First-principles data

| Crystal | Space group | Theory | Result |
|---|---|---|---|
| CHfTi | P3m1, #156 | DFT (r2SCAN) | enthalpy of formation -0.68 eV per atom |
| C25H30Cl2FeN6O8 | P1, #1 | hybrid DFT (HSE06) | theoretical Eg (direct) 3.75 eV; theoretical band-gap energy (incl. SOC) 3.66 eV |
| Co2PtY6 | Immm, #71 | DFT (r2SCAN) | 4d-projected local density of states at the Fermi level per eV per yttrium atom 0.81; 3d-projected local density of states at the Fermi level per eV per cobalt atom 0.56; 5d-projected local density of states at the Fermi level per eV per platinum atom 0.11 |
| Ce5FN4 | C2/m, #12 | DFT (r2SCAN) | 5d-projected local density of states at the Fermi level per eV per cerium atom 0.31; 4f-projected local density of states at the Fermi level per eV per cerium atom 0.73; 2p-projected local density of states at the Fermi level per eV per nitrogen atom 0.026; 2p-projected local density of states at the Fermi level per eV per fluorine atom 0.012 |